## Re (rhenium) (P63/mmc), suspended (0001)-oriented film, 4.02 nm in thickness,, 18 atomic layers, 300 K, current along [11-20]
RPBE on rescaled r2SCAN geometries results
remark: not checked against measurements; a lower magnetic state may have been missed
ballistic conductance per unit width for a Fermi level shift of -0.2 eV: 64.1 G₀/nm
ballistic conductance per unit width for a Fermi level shift of -0.1 eV: 57.4 G₀/nm
ballistic conductance per unit width for a Fermi level shift of +0.1 eV: 49.4 G₀/nm
ballistic conductance per unit width for a Fermi level shift of +0.2 eV: 50.3 G₀/nm

## Ti (P63/mmc), free-standing 0.7 nm thick (0001) film, 3 atomic layers, 300 K, current along [11-20]
r²SCAN results
remark: not checked against measurements; magnetic here, unlike the bulk, perhaps spuriously; functionals differ widely on its moments
ballistic conductance per unit width: 6.96 G₀/nm
ballistic electrical conductance divided by cross-section area: 0.775 ×10¹⁵ S/m²
specific ballistic conductance (G/A) divided by its bulk value: 1.27
CRTA conductivity divided by the bulk value at identical τ: 1.09
percentage of ballistic conductance carried by majority-spin electrons: 70 %